Calculations on the reaction HfCl4 → HfCl3* + Cl* at a full inhibitor layer of butanoic acid (bound by nPrCOOH → C4H7O2* + ½ H2; 6.3 per nm²), less one molecule per cell, on bare Ru(0001) (1.57 nm² cell) with rev-vdW-DF2//r²SCAN+rVV10 (remark: not checked against measurements; from a constrained structure, not a true saddle; the inhibitors move aside, over an unknown barrier; the top may be a constrained point on the way into the layer) yield a TS energy relative to separated reactants of 0.62 eV and a ΔETS = ETS(with inhibitor) − ETS(without inhibitor), best site on each surface of 2.95 eV. With optB88-vdW//r²SCAN+rVV10, we obtain for the reaction MoCl5 → MoCl4* + Cl* at a full inhibitor layer of 3-hexyne (bound by hexyne → C6H9* + ½ H2; 3.3 per nm²), less one molecule per cell, on pristine Mo(110) (1.54 nm² supercell) (remark: not checked against measurements; an unconfirmed saddle) a TS energy relative to separated reactants of -4.12 eV and an activation barrier from the adsorbed state of 0.34 eV. Calculations on the reaction O-H* + MoO2Cl2 → O-MoO2Cl* + HCl at a full inhibitor layer of butyl(dimethylamino)dimethylsilane (bound by SiMe2(nBu)(NMe2) + H* → SiC6H15* + C2H7N; 2.1 per nm²) on amorphous SiO2 with 4.1 OH per nm² (1.45 nm² cell) with rev-vdW-DF2//r²SCAN+rVV10 (remark: not checked against measurements; one patch of a glass that a learned potential made; the slab has a lower form) yield a TS energy relative to separated reactants of 0.56 eV, an activation barrier from the adsorbed state of 1.02 eV, an energy of the adsorbed products relative to the separated reactants of 0.25 eV and a ΔE_rxn (separated reactants → separated products) of 0.14 eV. With HSE06-D3(BJ)//r²SCAN+rVV10, we obtain for the reaction [C5H7O2]* + RuCp2 → C5H5* + [C5H7O2]Ru(C5H5) (RuCp2 = bis(cyclopentadienyl)ruthenium) at a full inhibitor layer of acetylacetone (enol) (bound by Hacac + NH2* → C5H7O2* + NH3; 3.4 per nm²), less one molecule per cell, on amorphous Si3N4 with 4.3 NH2 and 4.3 NH per nm² (1.16 nm² cell) (remark: not checked against measurements; from a constrained structure, not a true saddle; its edge-sharing tetrahedra may be unusually reactive; one patch of a glass that a learned potential made; the slab has a lower form) a TS energy relative to separated reactants of 5.24 eV and an activation barrier from the adsorbed state of 5.98 eV. Calculations on the reaction tBuCOOH → O2CtBu* + H* (by O-H scission; tBuCOOH = pivalic acid) on OH-terminated amorphous Al2O3 (7.2 OH nm⁻²) (1.11 nm² supercell) with ωB97M-V//r²SCAN+rVV10 (remark: r2SCAN+rVV10 missed its lab check on barriers; one patch of a glass that a learned potential made; the slab has a lower form) yield a TS energy relative to separated reactants of -1.17 eV. With optB88-vdW//r²SCAN+rVV10, we obtain for the reaction Hf(NMe2)4 → C8H23HfN4* + H* (by C-H scission, on the surface's metal atoms; Hf(NMe2)4 = tetrakis(dimethylamido)hafnium) at a full inhibitor layer of pyridine (bound by pyridine → C5H4N* + ½ H2; 4.5 per nm²), less one molecule per cell, on bare TiN(100) (1.78 nm² cell) (remark: not checked against measurements; a higher saddle may lie on the way) a TS energy relative to separated reactants of 1.52 eV and a ΔETS = ETS(with inhibitor) − ETS(without inhibitor), best site on each surface of 3.29 eV. Calculations on the reaction Ru(tmm)(CO)3 → Ru(tmm)(CO)2* + CO (Ru(tmm)(CO)3 = tricarbonyl(trimethylenemethane)ruthenium) at a full inhibitor layer of acetic acid (bound by AcOH + OH* → C2H3O2* + H2O; 5.6 per nm²), less one molecule per cell, on Cu2O(100) with a bridging OH density of 5.6 nm⁻², as a model of the native oxide on Cu (1.43 nm² supercell) with HSE06-D3(BJ)//r²SCAN+rVV10 (remark: not checked against measurements) yield a TS energy relative to separated reactants of 2.17 eV, an activation barrier from the adsorbed state of 2.88 eV, a ΔETS = ETS(with inhibitor) − ETS(without inhibitor), best site on each surface of 1.14 eV, an energy of the adsorbed products relative to the separated reactants of 2.08 eV and a ΔE_rxn (separated reactants → separated products) of 1.70 eV. With r²SCAN+rVV10, we obtain for the reaction Hf(OtBu)4 → C16H35HfO4* + H* (by C-H scission; Hf(OtBu)4 = tetrakis(tert-butoxo)hafnium) at a full inhibitor layer of acetic acid (bound by AcOH → C2H3O2* + ½ H2; 7.4 per nm²), less one molecule per cell, on pristine W(110) (1.48 nm² supercell) (remark: not checked against measurements; a higher saddle may lie on the way) a TS energy relative to separated reactants of 2.48 eV, an activation barrier from the adsorbed state of 3.12 eV and a ΔETS = ETS(with inhibitor) − ETS(without inhibitor), best site on each surface of 5.39 eV.